Cu Σ5(210) grain boundary with O at interstitial site 1 | LDA (CP2K, on a learned potential's structure, mesh ang: 28, transmission mesh ang: 130) | specific GB resistivity γ 1.162 fΩ m²
Σ5 (210) grain boundary in copper with sulfur replacing the host atom at the spacious site | LDA (SIESTA, unrelaxed, basis: single-ζ polarised, mesh ang: 24, reach ang: 9, transmission mesh ang: 90) | specific GB resistivity γ 0.742 fΩ m²
a Σ3(111) grain boundary in Mo | LDA (CP2K, unrelaxed, basis: double-ζ polarised, f shell: True, mesh ang: 28, reach ang: 12, transmission mesh ang: 130) | specific GB resistivity γ 0.801 fΩ m²
second structural variant of the Σ9(221) boundary in molybdenum with sulfur occupying interstice 1 | r2SCAN (CP2K, on a learned potential's structure, mesh ang: 28, transmission mesh ang: 130) | specific GB resistivity γ 1.053 fΩ m²
Ru (11-21) GB with V_Ru (loose site) + V_Ru (tight site) | LDA (CP2K, on a learned potential's structure, grid ry: 600, mesh ang: 28, transmission mesh ang: 130) | specific GB resistivity γ 0.402 fΩ m²